DFT results

According to DFT (r2SCAN), a neutral missing Zn atom in pyrite-type ZnS2 (Zn-rich) has an E_form of 2.38 eV.
According to DFT (r2SCAN), the (001) surface of VP2O7 in P-1 (on: cation) has an E_ads (H2O, metal/metalloid ion site) of -1.53 eV, an E_ads (NH3, metal/metalloid ion site) of -1.80 eV and a H2O adsorption energy minus NH3 adsorption energy on a metal/metalloid cation of 0.27 eV.
According to r2SCAN+rVV10, cubic Li3PoF in Pm-3m has a ΔHf of -1.79 eV atom⁻¹.
According to DFT (r2SCAN), tetragonal Sc5Ni3 in P4/ncc has an incompressibility of 85 GPa.
According to DFT (r2SCAN), ZnSn2O5 in Cmcm has a total magnetic moment per atom of 0.00 μB/atom.
At the DFT (r2SCAN) level, orthorhombic LiTaO3(011) surface in Pnma shows a γ_surf of 0.75 J/m2.
According to DFT (r2SCAN), Bi7Cu8GeS16 in Pm has a ΔHf of -0.35 eV atom⁻¹.
At the DFT (r2SCAN) level, tetragonal Ni3Be in I4/mmm shows a largest local moment of 0.72 μ_B, a net magnetization of 0.46 T, an unsigned degree of spin polarisation at EF of 61 % and an E(lowest non-FM order) − E(FM) of 36 meV per magnetic atom.